| Formula | Case | Method | Remark | NQCC C_Q for ¹⁷O [MHz] |
|---|---|---|---|---|
| amorphous InGaZnO4 of low density (4.75 g/cm³) | O atom (bonded to 1 In and 2 Ga at 1.81 to 2.08 Å), defect-free, quenched sample 4 | HSE06 on r2SCAN geometries | such values missed their lab check; a learned potential made the glass | 4.22 |